| formula | case | method | remark | result |
|---|---|---|---|---|
| α-quartz SiO<sub>2</sub>(0001) slab at a geminal hydroxyl coverage of 9.7 OH/nm² | etch step (*O)SiCl3 + HCl(g) + H2O(g) → *OH + H2O(g) + SiCl4(g) (HCl breaking the last Si-O back bond, with H2O as the proton's relay; once the site has reacted with 1 HCl), 1.44 nm² cell | HSE06-D3(BJ)//r2SCAN+rVV10 with a ωB97M-V cluster correction | r2SCAN+rVV10 missed its lab check on barriers | relative TS energy (separated reactants = 0) 0.44 eV; energy barrier for the reverse reaction, starting from an intermediate 1.82 eV; ΔE<sub>overall</sub> (maximum of later-state minus earlier-state energy, incl. desorption) 1.50 eV |
| amorphous Si<sub>3</sub>N<sub>4</sub>, surface groups: 4.3 NH<sub>2</sub>/nm² + 4.3 NH/nm² | reaction Ru(chd)(CO)3 → Ru(chd)(CO)2* + CO (Ru(chd)(CO)3 = tricarbonyl(1,3-cyclohexadiene)ruthenium) at a full inhibitor layer of butanal (bound by butanal → C4H8O*; 0.9 per nm²), 1.16 nm² cell | ωB97M-V//r2SCAN+rVV10 | not checked against measurements; an unconfirmed saddle; its edge-sharing tetrahedra may be unusually reactive; one patch of a glass that a learned potential made; the slab has a lower form | E<sub>TS</sub> − E(separated reactants) 0.76 eV; ΔE‡ (from the adsorbed state) 1.64 eV; transition-state energy difference between the inhibited and uninhibited surfaces (inhibited − uninhibited, each at its best site) 0.00 eV |
| a-Al<sub>2</sub>O<sub>3</sub> slab with 7.2 surface OH per nm² | reaction O-H* + SiMe2(nOct)(NMe2) → O-SiMe2(nOct)* + HNMe2 (SiMe2(nOct)(NMe2) = (dimethylamino)dimethyl(octyl)silane), 2.22 nm² cell | r2SCAN+rVV10 | this method missed its lab check on barriers; a lower path may exist; one patch of a glass that a learned potential made; the slab has a lower form | E<sub>TS</sub> − E(separated reactants) -0.58 eV |
| bare molybdenum(110) | reaction Mo(NMe2)4 → Mo(NMe2)3* + NMe2* (Mo(NMe2)4 = tetrakis(dimethylamido)molybdenum) at a full inhibitor layer of acetic acid (bound by AcOH → C2H3O* + O* + ½ H2; 3.9 per nm²), less one molecule per cell,, 1.54 nm² cell | rev-vdW-DF2//r2SCAN+rVV10 | not checked against measurements | E<sub>TS</sub> − E(separated reactants) -0.98 eV; transition-state energy difference between the inhibited and uninhibited surfaces (inhibited − uninhibited, each at its best site) 2.86 eV; final-state energy with products adsorbed, relative to reactants at infinite separation -1.64 eV |
| bare ruthenium(0001) | reaction [C2H5S]* + Hf(NMe2)4 → NMe2* + [C2H5S]Hf(NMe2)3 (Hf(NMe2)4 = tetrakis(dimethylamido)hafnium) at a full inhibitor layer of ethanethiol (bound by EtSH → C2H5S* + ½ H2; 6.3 per nm²), 1.57 nm² cell | r2SCAN+rVV10 | not checked against measurements; an inhibitor lifts off the surface, over an unknown barrier; from a constrained structure, not a true saddle | E<sub>TS</sub> − E(separated reactants) 4.13 eV; ΔE‡ (from the adsorbed state) 4.82 eV |
| a-HfO<sub>2</sub> slab with 6.7 surface OH per nm² | reaction Ru(tmm)(CO)3 → Ru(tmm)(CO)2* + CO (Ru(tmm)(CO)3 = tricarbonyl(trimethylenemethane)ruthenium) at a full inhibitor layer of trimethoxy(propyl)silane (bound by Si(nPr)(OMe)3 + H* → SiC5H13O2* + CH4O; 2.5 per nm²), less one molecule per cell,, 1.19 nm² cell | r2SCAN+rVV10 | not checked against measurements; one patch of a glass that a learned potential made | E<sub>TS</sub> − E(separated reactants) 1.34 eV; ΔE‡ (from the adsorbed state) 2.04 eV; transition-state energy difference between the inhibited and uninhibited surfaces (inhibited − uninhibited, each at its best site) 0.63 eV; final-state energy with products adsorbed, relative to reactants at infinite separation 1.11 eV; reaction energy from the separated reactants to the separated products 1.24 eV |
| bare tungsten(110) | reaction Si2Cl6 → Si(SiCl3)Cl2* + Cl* at a full inhibitor layer of (dimethylamino)trimethylsilane (bound by SiMe3(NMe2) → SiC5H14N* + ½ H2; 2.0 per nm²), less one molecule per cell,, 1.48 nm² cell | optB88-vdW//r2SCAN+rVV10 | not checked against measurements; an unconfirmed saddle; other bonds change too | E<sub>TS</sub> − E(separated reactants) -3.81 eV; transition-state energy difference between the inhibited and uninhibited surfaces (inhibited − uninhibited, each at its best site) -3.23 eV |
| Cu<sub>2</sub>O(100) with 5.6×10¹⁴ cm⁻² bridging OH (copper native oxide model) | reaction WCl5 → WCl4* + Cl* (with one of the surface's O pulled off it and onto the W, so that the unit has no bond to the surface), 1.43 nm² cell | HSE06-D3(BJ)//r2SCAN+rVV10 | r2SCAN+rVV10 missed its lab check on barriers; a lower path may exist | E<sub>TS</sub> − E(separated reactants) -1.68 eV |
| bare TiN(100) | reaction RuO4 → RuO3* + O* at a full inhibitor layer of trimethoxy(phenyl)silane (bound by SiPh(OMe)3 → SiC8H11O2* + CH3O*; 1.1 per nm²), less one molecule per cell,, 1.78 nm² cell | rev-vdW-DF2//r2SCAN+rVV10 | not checked against measurements; an unconfirmed saddle; other bonds change too | E<sub>TS</sub> − E(separated reactants) -6.05 eV; transition-state energy difference between the inhibited and uninhibited surfaces (inhibited − uninhibited, each at its best site) -0.43 eV |